| Formula | System | Functional | Remark | Result |
|---|---|---|---|---|
| the reaction Si2Cl6* → SiCl2SiCl3* + Cl* on Si-terminated Mo3Si(110) precovered with 7.4 Cl per nm² | 1.35 nm² cell | r2SCAN+rVV10//rev-vdW-DF2 | the same calculation in rev-vdW-DF2 missed its lab check on clean surfaces' barriers; the barrier may be too high, as the path starts above the reactants' lowest state; the layer rearranges into a higher form than its reference, and a lower one may exist | activation barrier from the adsorbed reactant 2.36 eV; energy of the transition state relative to the gas-phase reactant 1.86 eV |
| Ru(CH3NC(CH3)NCH2)(Me-amd) adsorbed on Al/Ru-terminated RuAl(110) | Me-amd: N,N'-dimethylacetamidinate | optB88-vdW//rev-vdW-DF2 | the same calculation in rev-vdW-DF2 missed its lab check | formation energy (against Ru(s), CH4(g), NH3(g) and H2(g)) 6.64 eV |